Computed values

When the Au(Al) defect in α-alumina (R3̄c) (net spin 1 μB at charge +1 and 2 μB at charge 0) is calculated with r²SCAN (remark: such values missed their lab check), the 0 K emission peak width (FWHM) for capture of a CBM electron by the +1 charge state is 0.73 eV.